Simulation summary

MS2 gives the (11-20) surface of wurtzite InSb (space group P63mc) (9.4 Å film) an electron affinity (EA) of 3.81 eV. Measurements on InSb (F-43m) find an electron affinity of 4.6 eV.

PBE+D3(BJ) predicts that a (001)-oriented surface of low cristobalite (SiO2) (21.1 Å film) has an electron affinity (EA) of 4.05 eV. Measurements on SiO2 (amorphous) find an electron affinity of 0.9 eV (300 K, approximate).

DFT-PBE gives the (001) surface of ZnSnO3 (space group C2/m) (7.7 Å film) an electron affinity (EA) of 6.02 eV.

PBE+D3 gives a 2D form of PbF4 (space group I4/mmm) (2 layers) an electron affinity (EA) of 8.07 eV.

HSE06@PBE gives the (11-20) surface of Na3Li3Sb2 (space group P3m1) (7.6 Å film) an electron affinity (EA) of 2.50 eV.

DFT-PBE predicts that cubic HgTe(110) surface (space group F-43m) (9.4 Å film) has an electron affinity (EA) of 4.34 eV. As measured, HgTe (F-43m) has an electron affinity of 5.5 eV.

r2SCAN+D4 predicts that a sheet of Bi2Te2S (space group R-3m) (3 layers) has an electron affinity (EA) of 4.53 eV.

DFT-PBEsol predicts that TiWO5(100) surface (space group Pmn21) (5.7 Å film) has an electron affinity (EA) of 5.40 eV.

HSE06@PBE gives a 2D form of SnPtS2Se2 (space group P2/m) (2 layers) an electron affinity (EA) of 4.58 eV.

DFT-PBE gives chalcopyrite AgInSe2(110) surface (8.8 Å film) an electron affinity (EA) of 4.60 eV.

HSE06@PBE gives the (11-20) surface of Al2O3 (space group R3m) (6.0 Å film) an electron affinity (EA) of 2.23 eV. In experiments on Al2O3 (phase not stated), the electron affinity is 1.92 eV.

DFT-PBE gives a 2D form of YScCl6 (space group R3) (1 layer) an electron affinity (EA) of 4.23 eV.

DFT (r2SCAN) predicts that AgCoO2(11-20) surface (space group R-3m) (8.5 Å film) has an electron affinity (EA) of 4.27 eV.

PBE+D3(BJ) gives the (110) surface of AlN (space group F-43m) (9.2 Å film) an electron affinity (EA) of 2.77 eV. Experimentally, AlN (P63mc) has an electron affinity of 1.9 eV.

revPBE predicts that ordered Cd0.5Zn0.5S0.5Se0.5(11-20) surface (space group P3m1) (4.1 Å film) has an electron affinity (EA) of 3.48 eV.

DFT-PBEsol gives the (11-20) surface of RbKCl2 (space group R-3m) (6.8 Å film) an electron affinity (EA) of 1.46 eV.

DFT-PBE gives a sheet of 2H-WTe2 (space group P63/mmc) (3 layers) an electron affinity (EA) of 3.60 eV.

PBE+D3(BJ) gives the (010) surface of GeSi2N4 (space group P21/m) (7.4 Å film) an electron affinity (EA) of 4.75 eV.

WC gives PdSeS(100) surface (space group Pca21) (8.8 Å film) an electron affinity (EA) of 4.58 eV.

PBE+D3 gives Ruddlesden-Popper Ba2PbO4(001) surface (13.3 Å film) an electron affinity (EA) of 2.40 eV.

rev-vdW-DF2 gives a 2D form of B2O3 (space group R-3c) (2 layers) an electron affinity (EA) of 2.38 eV.

PBE+U predicts that TiSiO4(010) surface (space group Cmmm) (9.4 Å film) has an electron affinity (EA) of 6.05 eV.

DFT (LDA) gives HfSiC2(11-20) surface (space group P3m1) (6.7 Å film) an electron affinity (EA) of 2.94 eV.

HSE06@PBE predicts that ordered Mg0.25Cd0.75S0.5Se0.5(010) surface (space group Cm) (4.2 Å film) has an electron affinity (EA) of 3.45 eV.